Computed values

## amorphous Ga-Zn oxide (Ga:Zn = 1:1), O atom (bonded to 1 Ga and 3 Zn at 1.88 to 2.11 Å) (the lower in coupling of 2 such), defect-free, quenched sample 4
HSE06 on r2SCAN geometries results
remark: such values missed their lab check; a learned potential made the glass
quadrupole coupling C_Q of ¹⁷O: -2.64 MHz

## non-crystalline Ga-Zn oxide of metal composition Ga:Zn = 5:1, O atom (bonded to 3 Ga at 1.84 to 2.06 Å), quenched structure 3, no defects
r2SCAN results
remark: such values missed their lab check; a learned potential made the glass
quadrupole coupling C_Q of ¹⁷O: 4.99 MHz
field-gradient asymmetry η: 0.62

## non-crystalline In-Zn oxide of metal composition In:Zn = 1:1, O atom (bonded to 2 In and 2 Zn; 2.98 Å from the defect) at interstitial H (charge -1; as H on metal; nearest metals In at 1.8 Å, In at 1.9 Å, Zn at 2.9 Å, Zn at 3.0 Å and Zn at 3.2 Å)
LAK on r2SCAN geometries results
remark: such values missed their lab check; a learned potential made the glass; usually not the lowest form at this charge
quadrupole coupling C_Q of ¹⁷O: 3.33 MHz

## amorphous oxide with a metal composition of In:Ga:Zn = 5:1:3, O atom (bonded to 2 In and 2 Zn; 2.04 Å from the defect) at an O vacancy (charge +2; the missing O was bonded to 2 In and 1 Ga; nearest metals In at 1.4 Å, In at 2.5 Å, Zn at 2.9 Å, Ga at 3.0 Å and Zn at 3.3 Å)
HSE06 on r2SCAN geometries results
remark: such values missed their lab check; a learned potential made the glass; includes a lasting rearrangement of the glass
quadrupole coupling C_Q of ¹⁷O: -1.92 MHz